Calculated properties

formula  theory  longest Ta-N bond length in the adsorbate [Å]  longest C-N bond length in the adsorbate [Å]
Ta((CH3)3CN)(N(CH3)2)3(NH3) adsorbed on N-terminated ε-TaN(10-11)  rev-vdW-DF2  2.61  1.49